Computed values

Task: estimate the SCAN result for PtPdSi in #216.
Answer: ΔE_f -0.83 eV/atom

Q: What does rev-vdW-DF2 give for BeZnTe2 in #31 (remark: doubtful: it includes the strain energy of another functional's geometry)?
A: The ΔE_f is -0.39 eV/atom.

Q: What does HSE06 give for BaInSiH in #156?
A: The ΔE_f is -0.41 eV/atom.

Q: What does r2SCAN give for TaMo3N4 in #164?
A: The ΔE_f is -0.63 eV/atom.

Q: What does optB88-vdW give for LaLuSe3 in #62 (remark: doubtful: it includes the strain energy of another functional's geometry)?
A: The ΔE_f is -2.01 eV/atom.

Q: What does PET-OMat-S (machine-learned potential) give for InBiS2 in #166?
A: The ΔE_f is -0.36 eV/atom.

Task: estimate the HSE06 result for CaMgZn2Al2 in #164 (remark: doubtful: it includes the strain energy of another functional's geometry).
Answer: ΔE_f -0.16 eV/atom

Q: What does OFR2 give for PtPdGeSi in #31?
A: The ΔE_f is -0.54 eV/atom.

Q: What does LDA give for LaBiO2Te in I4mm?
A: The ΔE_f is -2.14 eV/atom.

Q: What does PBEsol give for LaNiRuSi2 in #119?
A: The ΔE_f is -0.83 eV/atom.

Task: estimate the MACE-MPA-0 (machine-learned potential) result for NaAl2BiO6 in #146.
Answer: ΔE_f -2.15 eV/atom

Task: estimate the revTPSS result for Sr2CaAl3 in #123.
Answer: ΔE_f -0.10 eV/atom

Task: estimate the PET-MAD-S 1.6 (machine-learned potential) result for Au2NaAg5 in #65.
Answer: ΔE_f -0.08 eV/atom

Task: estimate the r2SCAN+D3(BJ) result for Mg3Te2S in #8.
Answer: ΔE_f -1.13 eV/atom

Q: What does HSE06 give for ScAl4P5 in #82?
A: The ΔE_f is -0.78 eV/atom.

Q: What does SevenNet-0 (machine-learned potential) give for Cd4In6O12Te in #217?
A: The ΔE_f is -1.25 eV/atom.

Task: estimate the LDA result for NbW3CN3 in #156.
Answer: ΔE_f -0.65 eV/atom

Q: What does PET-OMat-S (machine-learned potential) give for HfZr2NbN4 in I4/mmm?
A: The ΔE_f is -1.60 eV/atom.

Task: estimate the r2SCAN+D3(BJ) result for CaMgBiCl in #166.
Answer: ΔE_f -1.47 eV/atom

Q: What does r2SCAN give for Ti8ZnCd in #65?
A: The ΔE_f is -0.03 eV/atom.

Q: What does r2SCAN give for Si3C in #164?
A: The ΔE_f is 0.29 eV/atom.

Q: What does PBEsol give for BeCd3Te2Se2 in #35?
A: The ΔE_f is -0.45 eV/atom.

Q: What does MACE-MPA-0 (machine-learned potential) give for VMo in P4/nmm?
A: The ΔE_f is -0.09 eV/atom.

Task: estimate the PET-MAD-S 1.6 (machine-learned potential) result for InSc2Zr in #123.
Answer: ΔE_f -0.29 eV/atom

Task: estimate the MS1 result for double perovskite NaK2GaF6.
Answer: ΔE_f -2.84 eV/atom

Task: estimate the PBEsol result for Ti2PtPd in #65.
Answer: ΔE_f -0.76 eV/atom

Q: What does PBEsol give for Cs2Cd2SSe2 in #12?
A: The ΔE_f is -0.91 eV/atom.

Task: estimate the r2SCAN result for TaZrCGe in #187.
Answer: ΔE_f -0.75 eV/atom

Q: What does LDA give for Ti2VSi2Ge in #65 (remark: doubtful: it includes the strain energy of another functional's geometry)?
A: The ΔE_f is -0.49 eV/atom.

Task: estimate the LDA result for Sc3Au2Zn in #123.
Answer: ΔE_f -0.70 eV/atom

Task: estimate the optB88-vdW result for Zn3Ag3Al2 in #189 (remark: doubtful: it includes the strain energy of another functional's geometry).
Answer: ΔE_f 0.04 eV/atom

Task: estimate the LDA result for CaCdO2 in #166.
Answer: ΔE_f -2.31 eV/atom